Calculated properties

When Cu2Ag2O3 (No. 141) is calculated with r2SCAN+U, the bulk modulus is 125 GPa.
When Ag2ZnGeTe4 (I-4) is calculated with hybrid DFT (HSE06), the net magnetic moment is 0.00 μB per atom.
We ran DFT-PBEsol on Ti4ZnIn3 (P4/mmm) and found that its volume is 17.5 Å³ per atom.
When a ZrHfSb(111) slab (No. 129) is calculated with DFT (r2SCAN), the work function is 3.79 eV.